Computed values

crystal	space group	functional	remark	result
Ba-Sr-Ag-Zn compound BaSrAg₂Zn₂	#164	WC	-	average volume per atom 26.0 Å³ per atom
Mo-Cu-Ga compound Mo₄CuGa	#97	HSE06	-	calculated band gap 0.00 eV
Cu-Bi compound Cu₅Bi	#12	GGA-PBEsol	-	density of states within about 0.2 eV of the Fermi energy 0.295 states/eV per atom
Ca-Hf-Au compound CaHfAu₂	#123	GGA-PBEsol	-	ΔHf -0.60 eV per atom
Ta₄Rh₄Ga₂BiSb	#82	PET-MAD-S 1.6 (machine-learned potential)	without LO-TO splitting	highest phonon wavenumber at q = 0 (without LO–TO splitting) 247 1/cm
silver manganese oxide (AgMnO₂)	#12	HSE06	not the ground state	lowest zone-center optical phonon frequency (negative if imaginary) 82.31 1/cm
ordered Nb₀.₅Ta₀.₅Mo₂	#156	GGA-PBEsol	without LO-TO splitting	highest phonon wavenumber at q = 0 (without LO–TO splitting) 253 1/cm
BaSrHgSb2	Cmc21	PET-OMat-S (machine-learned potential)	-	ΔHf -0.82 eV per atom